DFT results

DFT-HSE06 predicts that Cu2CaSiTe4 (space group Fmm2) has an electron band mass of 0.54 m₀. vdW-DF3-opt1 predicts that La2Au2Al (space group P4/mbm) has a mean density of states in a window of roughly ±0.2 eV centred on EF of 0.719 states/eV per atom. PBEsol+DMFT predicts that a neutral Al vacancy (next to 4 Al, 6 Co and 4 Cu) in Co3CuAl2 (space group P4mm) (24-atom cell) has a max. long-lived d moment (PM state) of 0.673 μ_B and a largest instantaneous d-electron local moment of 1.538 μ_B. DFT-HSE06 gives the Hf3 In1 Ti1 (010) surface (space group Cmcm) (11.3 Å slab) a mean density of states in a window of roughly ±0.2 eV centred on EF of 0.709 states/eV per atom. DFT-PBEsol gives a neutral Pd-on-Te antisite (next to 1 Pd, 2 Pt and 1 Se) in PtPdTe2Se2 (space group Pc) (24-atom cell, from the pure elements) (remark: doubtful) a ΔEf of 0.94 eV. PET-OMat-S (machine-learned potential) gives Ga substituting for In in TiAl3-type Pd3In (space group I4/mmm) (1 in 8) a substitution energy of 0.04 eV. rev-vdW-DF2 gives the Cs1 Cu1 F3 (100) surface (space group I4/mcm) (6.5 Å slab) (remark: doubtful) a mean density of states in a window of roughly ±0.2 eV centred on EF of 0.218 states/eV per atom. r2SCAN+D4+SOC predicts that the (100) surface of BaCuSF (space group P4/nmm) (12.1 Å film) (remark: doubtful: it includes the strain energy of another functional's geometry) has a surface energy per unit area of 0.60 J/m2. MACE-MPA-0 (machine-learned potential) gives Cu3 Ni1 Pt2 (space group I4₁/amd) a lowest zone-centre optic mode frequency (negative when imaginary) of 63.80 cm^-1. DFT-r2SCAN gives the Heusler Ni₂CuSb (110) surface (4.2 Å slab) a work function of 4.56 eV. SevenNet-l3i5 (machine-learned potential) predicts that Au3 Ba1 In2 Tl1 (space group Pm) has a bulk modulus B of 46 GPa. DFT-PBEsol predicts that a thin (100)-oriented layer of Au2 In1 Sn1 (~8 Å slab cut parallel to {11-20} of the hexagonal parent structure, with Ag occupying the outermost In sites) has a mean density of states in a window of roughly ±0.2 eV centred on EF of 0.376 states/eV per atom. r2SCAN+D3(BJ) gives AlTaSe4 (space group P2/m) a lattice parameter a of 6.322 Å, a unit cell dimension b of 3.555 Å, a unit-cell edge length c of 6.581 Å, a density ρ of 6.238 g/cm³, a mean nearest-neighbor separation of 2.539 Å and an average nearest-neighbor distance around Se (CN = 3) of 2.567 Å. DFT (LDA) predicts that Rh8Al5Ga3 (space group P1) (remark: doubtful: it includes the strain energy of another functional's geometry) has a formation energy from the elements of -0.82 eV/atom. DFT-PBEsol predicts that PdAu5Cu4 (space group Cmmm) has a V/N of 14.5 Å³/atom. DFT-r2SCAN predicts that the point defect Au_Pd in B1 Pd2 (space group Pnnm) (sublattice concentration 1/16) has a substitution energy of 1.03 eV. optB88-vdW predicts that the point defect Cd_Al (next to 6 Al and 6 Rh) in Al5 Rh2 (space group P6₃/mmc) (sublattice concentration 1/20) has a mean density of states in a window of roughly ±0.4 eV centred on EF of 0.255 states/eV per atom. DFT-HSE06 predicts that the (11-20) surface of Y2AsSb (space group P63/mmc) (6.2 Å film) (remark: doubtful: it includes the strain energy of another functional's geometry) has a surface energy per unit area of 1.22 J/m2. DFT-HSE06 predicts that K1 Li1 Sb1 Tl1 (space group R3m) has a calculated minimum direct energy gap of 1.271 eV. HISS+SOC gives the B1 Ba1 Cu1 Se3 (001) surface (space group C2/m) (7.1 Å slab) an IP of 5.12 eV. DFT-HSE06 predicts that the rh-In₂O₃ (112̄0) surface (5.5 Å slab) has an E_vac − E_CBM of 5.17 eV. Experiment gives In2O3 (Ia-3) an electron affinity of 4.5 eV. DFT-HSE06 gives Cr1 Ga2 O6 Sc1 (space group R3) a V/N of 10.2 Å³/atom. DFT-r2SCAN predicts that Hf1 Sc1 Zn2 (space group Fm3̄m) has a mean density of states in a window of roughly ±0.2 eV centred on EF of 0.802 states/eV per atom and a Fermi-surface average of vF of 2.779 10⁵ m/s. DFT-r2SCAN predicts that Fe1 Ni1 Se4 (space group C2/m) has a mean density of states in a window of roughly ±0.2 eV centred on EF of 0.520 states/eV per atom, a spin polarization near the Fermi level of -51.77 % and a largest on-site spin moment of 1.927 μ_B.